## 4H-SiC [P63mc], Mg–C defect pair (Mg_{Si}–C_{i}), 4H polytype, charge -1, Cs symmetry, atom: the defect's C, with 1 C, 2 Si and 1 Mg as neighbours
r²SCAN results
Einstein wavenumber ν̃_E in the stiffest direction with the remaining atoms held fixed: 1372 cm-1
Einstein wavenumber along the intermediate principal axis (all other atoms fixed): 544 cm-1
Einstein wavenumber along the softest principal axis (all other atoms fixed): 468 cm-1